With r²SCAN on r²SCAN+rVV10 geometries, we obtain for a surface W atom (bonded to H and 10 W, and to C of the adsorbate; level with the adsorbate-free surface's top heavy atom) beside the adsorbed product of the step Cu(acac)2 → Cu(acac)* + acac* on bare W(110) (coverage 0.88 per nm²) (remark: the product may have lower forms) a Bader effective charge of tungsten in the ground state of 0.13 e and an atoms-in-molecules (AIM) charge on W with the core vacancy present and its charge counted of -0.46 e.
Calculations on an additional tungsten atom in the amorphous Ni₅₀Zr₅₀ matrix (optimized from starting points in the largest free-volume pockets, avg. over sites) with DFT (r2SCAN) (remark: a learned potential made the glass) yield a net atomic charge of W from Bader analysis, saddle point of the easiest hop of -0.77 e, a V_Bader(W) at the lowest-barrier saddle point of 22.1 Å3, a W magnetic moment at the saddle point of the easiest hop of 0 μ_B and a nearest-neighbour distance of W at the saddle point of the lowest-barrier hop of 2.41 Å.
Calculations on a pair made of a C substitutional on O and a W substitutional on Hf in monoclinic hafnium oxide (P2₁/c) (charge 0, on the O site with 3 Hf at 2.04 to 2.14 Å, atom: W with 1 C at 1.77 Å and 6 O at 2.02 to 2.47 Å, part of the defect) with DFT (r2SCAN) yield a ground-state partial charge on tungsten from Bader analysis of 2.40 e.
Calculations on an additional tungsten atom in the amorphous Al₃O₃N matrix (defect charge 0, ensemble average over cells) with DFT (r2SCAN) (remark: a learned potential made the glass) yield a Bader charge of W at the start of migration of 0.04 e, a total magnetisation at the starting point of the migration path of 2 μ_B, a d_min(W–X), X = any atom, migration initial state of 2.04 Å and an E_strain(IS) of the amorphous host, migration of 6.87 eV.